Computed values

Crystal; Symmetry; Method; Result
IrPS; Pca21, orthorhombic; DFT-r2SCAN; "nearest-neighbour P–S distance 2.18 angstrom; nearest-neighbour Ir–P distance 2.33 angstrom"
FrAmI3; Cmcm, orthorhombic; r²SCAN+rVV10; volume 46.0 A^3/atom
U2PtC2; I4/mmm, tetragonal; DFT-r2SCAN; "modulus of elasticity in shear 69.4 GPa; Young's modulus (Y) 182 GPa; Poisson's ratio ν 0.31; mass density 14.5 g cm⁻³; hydrostatic bulk modulus 157 GPa; elastic anisotropy index Aᵁ 0.58"
C15H11NO2; P21, monoclinic; r²SCAN+rVV10; "average C Bader charge 0.19 e; average H Bader charge 0.07 e; average O Bader charge -1.19 e; average N Bader charge -1.31 e"
Li8Sb2S; Immm, orthorhombic; DFT-r2SCAN; "nearest-neighbour Li–S distance 2.41 angstrom; nearest-neighbour Li–Li distance 2.68 angstrom; nearest-neighbour Li–Sb distance 2.81 angstrom"
Ca2Pd3Ga2; C2/m, monoclinic; DFT-r2SCAN; "electric field gradient Vzz at Ca 2.07 ×10²¹ V/m²; asymmetry parameter of the electric field gradient at Ca 0.03; absolute value of the nuclear quadrupole coupling constant of calcium 2.04 MHz; position of the highest-frequency peak in the calcium NQR spectrum 0.438 MHz; electric field gradient Vzz at Ga 5.60 ×10²¹ V/m²; asymmetry parameter of the electric field gradient at Ga 0.29"
NbRh4Al5; P4/mmm; DFT-r2SCAN; "spectral width of the indefinite-permittivity range 0.00 eV; ⟨ε2^inter⟩ (800–2500 nm) 31"
FeGeSbO6; P42nm; r²SCAN+U; formation enthalpy -1.76 eV per atom
layered perovskite Na2Eu2Ti3O10; -; DFT-r2SCAN; "real permittivity ε′ at 633 nm 3.7; optical dielectric constant (imaginary part, 633 nm) 0.75"
VNi9Sn2; P4/mmm, tetragonal; DFT-r2SCAN; formation enthalpy -0.16 eV per atom
Sc5SiO5; C2/m, monoclinic; DFT-r2SCAN; "intensity reflection coefficient at 450 nm 28 %; intensity reflection coefficient at 550 nm 23 %; intensity reflection coefficient at 633 nm 22 %; intensity reflection coefficient at 650 nm 22 %"
Cs2RbLaBr6; P21/c, monoclinic; r²SCAN+rVV10; "electron effective mass mn* (density of states) 34 m_e; conduction-band effective DOS at room temperature 4.9e+21 per cm³; gap to the next-higher conduction band 0.00 eV; mh 17 m_e; valence band DOS mass 15 m_e; valence band effective density of states Nv at room temperature 1.5e+21 per cm³"
Rb3Ce2TbS6; C2/m; r²SCAN+rVV10; "nearest-neighbour Tb–S distance 2.79 angstrom; nearest-neighbour Ce–S distance 2.87 angstrom; nearest-neighbour Rb–S distance 3.31 angstrom"
Sr2YUO6; P21/c, monoclinic; r²SCAN+U; "calculated min. direct gap 2.70 eV; calculated SOC-corrected band gap 2.48 eV"
Cu2InGaO4; P-3m1, trigonal; DFT-HSE06; "calculated min. direct gap 3.02 eV; calculated SOC-corrected band gap 1.87 eV"
SrRh6SiBi3; P-6m2, hexagonal; DFT-r2SCAN; "free-carrier plasma energy without interband screening 3.11 eV; lowest bare plasma energy over all polarisations 2.90 eV; lowest plasmon energy ħω_pl 15.40 eV; αs (opaque sample) 43 %; visible light transmission (VLT) through a 10 nm film 20 %; spectral width of the indefinite-permittivity range 0.00 eV"
GeTeCl; P-1, triclinic; r²SCAN+rVV10; energy separation between the two highest valence bands 0.73 eV
K2UI2Br4; C2/m, monoclinic; r²SCAN+U; "average K Bader charge 0.88 e; average U Bader charge 2.18 e; average I Bader charge -0.63 e; average Br Bader charge -0.67 e"
Sr2Zn3In4Sn; P-4m2, tetragonal; DFT-r2SCAN; "electric field gradient Vzz at Sr 2.07 ×10²¹ V/m²; asymmetry parameter of the electric field gradient at Sr 0.73; absolute value of the nuclear quadrupole coupling constant of strontium 15.3 MHz; position of the highest-frequency peak in the strontium NQR spectrum 2.43 MHz; electric field gradient Vzz at Sn -9.03 ×10²¹ V/m²; asymmetry parameter of the electric field gradient at Sn 0.00"
La2MnPt3Ga4; P-4m2, tetragonal; DFT-r2SCAN; "slope of ln(magnetic moment) vs. ln(volume) 0.53; hydrostatic bulk modulus 113 GPa"
PdAuGe2; P-3m1, trigonal; DFT-r2SCAN; volume 18.0 A^3/atom
MgZr5In4; P4/mmm, tetragonal; DFT-r2SCAN; "L* value 73; CIELAB a* 2; yellowness (b*) -1; C* (CIELAB color) 2"
La2Pd3AgSb4; P-4m2, tetragonal; DFT-r2SCAN; "small-sphere absorption in water over the 400–700 nm range 17 μm²/μm³; small-sphere absorption in water over the 700–1350 nm range 7.3 μm²/μm³"
C8H20BNaO4; P21212; r²SCAN with spin–orbit coupling; "spin splitting of the valence band 1 meV; conduction-electron spin splitting 0.00 meV"
VWIr2; Cmmm; DFT-r2SCAN; "⟨V_Bader⟩(V) 9.3 Å^3; ⟨V_Bader⟩(W) 13.2 Å^3; ⟨V_Bader⟩(Ir) 17.4 Å^3"
MgZn6V12O24; P1, triclinic; r²SCAN+U shifted to the HSE06 gap; "refractive index n at 3° from [100] (λ = 589 nm) 0.89; real part of the refractive index at 589 nm with the electric field 42° off the b axis 2.31; refractive index at 589 nm at 22° to the c axis 2.66"
La2Ru3IrGe4; P-4m2, tetragonal; DFT-r2SCAN; "bare plasma frequency ωpl 3.79 eV; Fermi velocity vF (rms) 5.03 ×10⁵ m/s; resistivity–mean free path product (ρλ) 19.1 ×10⁻¹⁶ Ω m²; ωp,min 3.01 eV; ħω_p (max) 5.01 eV; ρλ product along the best axis 13.1 ×10⁻¹⁶ Ω m²"
AgMg3S4; Pm-3m, cubic; DFT-r2SCAN; "wavelength at the reflectance minimum 490 nm; reflectivity at the dip 6 %"
Ti2Rh3In2; R-3m; DFT-r2SCAN; DOS at EF 0.37 per eV per atom
Y2Cu3Zn; Cm; DFT-r2SCAN; "electric field gradient Vzz at Zn 3.30 ×10²¹ V/m²; asymmetry parameter of the electric field gradient at Zn 0.31; absolute value of the nuclear quadrupole coupling constant of zinc 9.72 MHz; position of the highest-frequency peak in the zinc NQR spectrum 2.86 MHz"
BaNi2As2; C2/c, monoclinic; DFT-r2SCAN; "spectral width of the indefinite-permittivity range 0.00 eV; ⟨ε2^inter⟩ (800–2500 nm) 29"
Nd4MgIr; F-43m; DFT-r2SCAN; formation enthalpy -0.41 eV per atom